Simulation summary

crystal  symmetry  system  functional  remark  E_surf [J/m2]
cubic PtCaSi(001) slab  #198  6.3 Å film  HSEsol  doubtful: it includes the strain energy of another functional's geometry  1.4